First-principles data

DD-PBE0 on HSE06 geometries run on monoclinic gallium oxide, zinc replacing gallium paired with zinc replacing gallium, charge -1, spin 1/2, on the Ga site with 4 O at a mean 1.84 Å and the Ga site with 4 O at a mean 1.84 Å, about Cs symmetry, nucleus: Zn with 4 O at 1.89 to 1.99 Å, part of the defect, 1.99 Å from the atom with the most spin, mean of 2 alike (remark: the isotropic part lacks core polarization) finished: isotropic ⁶⁷Zn hyperfine coupling a = -13.3 MHz, axial ⁶⁷Zn hyperfine coupling b (A∥ = a + 2b) = -1.56 MHz
DD-PBE0 on HSE06 geometries run on hexagonal gallium nitride, manganese replacing gallium paired with zinc replacing gallium, charge -1, spin 2, about Cs symmetry, nucleus: Zn with 4 N at 2.02 to 2.09 Å, part of the defect, 3.11 Å from the atom with the most spin (remark: the isotropic part lacks core polarization) finished: isotropic ⁶⁷Zn hyperfine coupling a = 2.45 MHz, axial ⁶⁷Zn hyperfine coupling b (A∥ = a + 2b) = -0.12 MHz
DD-PBE0 on HSE06 geometries run on IGZO (space group P2/m, monoclinic), oxygen vacancy, Ga and Zn ordered in rows, charge +1, spin 1/2, on the O site with 3 In and 1 Zn at a mean 2.12 Å, about Cs symmetry, nucleus: Zn with 4 O at 1.92 to 2.15 Å, 3.78 Å from the atom with the most spin (remark: this charge is never the stable one; the isotropic part lacks core polarization) finished: isotropic ⁶⁷Zn hyperfine coupling a = 12.4 MHz, axial ⁶⁷Zn hyperfine coupling b (A∥ = a + 2b) = 2.21 MHz
PBEsol on HSE06 geometries run on wurtzite zinc oxide (space group P63mc, hexagonal), magnesium replacing zinc paired with tin replacing zinc, charge +1, spin 1/2, about Cs symmetry, nucleus: Zn with 4 O at 1.94 to 2.04 Å, 3.31 Å from the atom with the most spin, mean of 2 alike (remark: probably depends on the cell's size; the isotropic part lacks core polarization) finished: isotropic ⁶⁷Zn hyperfine coupling a = 15.3 MHz, axial ⁶⁷Zn hyperfine coupling b (A∥ = a + 2b) = 0.18 MHz